{"compound": "Os2 Si2 Y1(100)", "space_group": "I4/mmm, tetragonal", "system": "6.2 Å film", "method": "r²SCAN+SOC", "remark": "doubtful: it includes the strain energy of another functional's geometry", "specific surface energy [J/m^2]": 2.57}
{"compound": "Nb7 Ta2(010)", "space_group": "C2/m, monoclinic", "system": "7.0 Å film", "method": "DFT (r2SCAN)", "specific surface energy [J/m^2]": 2.31}
{"compound": "SrSbAsO6", "space_group": "P312", "system": "(11-20) surface, 10.2 Å film", "method": "MACE-MPA-0 (machine-learned potential)", "specific surface energy [J/m^2]": 0.95}
{"compound": "TiTaO4", "space_group": "P21/c", "system": "(001) surface, 10.1 Å film", "method": "r²SCAN+rVV10", "remark": "doubtful: it includes the strain energy of another functional's geometry", "specific surface energy [J/m^2]": 1.59}
{"compound": "ordered Zr0.75Ti0.25O2(100)", "space_group": "Cmmm, orthorhombic", "system": "10.1 Å film", "method": "SG4", "remark": "doubtful: it includes the strain energy of another functional's geometry", "specific surface energy [J/m^2]": 0.98}
{"compound": "Hf4 Pd1 Rh1(100)", "space_group": "Cmmm, orthorhombic", "system": "6.9 Å film", "method": "hybrid DFT (HSE06)", "remark": "doubtful: it includes the strain energy of another functional's geometry", "specific surface energy [J/m^2]": 1.95}
{"compound": "ordered Ga0.6Al0.4P(100)", "space_group": "Imm2, orthorhombic", "system": "7.7 Å film", "method": "HSEsol", "remark": "doubtful: it includes the strain energy of another functional's geometry", "specific surface energy [J/m^2]": 0.99}
{"compound": "NaHgSe", "space_group": "C2/m", "system": "(010) surface, 5.4 Å film", "method": "HSE12", "remark": "doubtful: it includes the strain energy of another functional's geometry", "specific surface energy [J/m^2]": 0.19}
{"compound": "In1 Ir1 Nb1(10-10)", "space_group": "P-62m, hexagonal", "system": "20.0 Å film", "method": "DFT-PBEsol", "specific surface energy [J/m^2]": 2.17}
{"compound": "Bi1 Cu1 Sr1(11-20)", "space_group": "P-6m2, hexagonal", "system": "18.2 Å film", "method": "r²SCAN+rVV10+SOC", "remark": "doubtful: it includes the strain energy of another functional's geometry", "specific surface energy [J/m^2]": 0.87}
{"compound": "Nb2 Ru1 Ta2(110)", "space_group": "I4/mmm, tetragonal", "system": "9.0 Å film", "method": "SevenNet-l3i5 (machine-learned potential)", "specific surface energy [J/m^2]": 1.99}
{"compound": "Cs2 Ga3(101)", "space_group": "I4/mmm, tetragonal", "system": "17.3 Å film", "method": "BLYP", "remark": "doubtful: it includes the strain energy of another functional's geometry", "specific surface energy [J/m^2]": -0.06}